Computed values

We ran DFT-r2SCAN on a Zn atom (with a share of the trapped electrons; neighbours O at 1.90 and 2.13 Å; nearest metal Zn at 2.38 Å; 1.71 Å from the defect) at an O vacancy with one H 4.0 Å away (charge -1; as H on metal; the missing O was bonded to 1 Ga and 2 Zn; the metals nearest to the vacant site are Zn at 1.4 Å, Zn at 1.7 Å, Ga at 2.1 Å, Ga at 3.1 Å and Zn at 3.2 Å) in amorphous GaZnO_x (Ga/Zn = 1/2) (remark: a learned potential made the glass; metals trap two of the electrons, and in HSE06 such forms are almost never as stable as charge +1) and found that its change in s-orbital occupation in the atomic sphere relative to the same atom in the defect-free structure is 0.14.

When a 180° wall with an (100) wall plane in the polar o-phase (Pca2_1) of HfO2 (model with retained tetragonal pattern and half-cell polar-layer offset, -2% biaxial strain perpendicular to the polarization axis) is calculated with HSE06 on r²SCAN+rVV10 geometries (remark: not checked against measurements; no true barrier, as the top lies below an end in this method), the barrier to translate the whole wall by one step with each O remaining in its original cation tetrahedron is -2.6 mJ/m².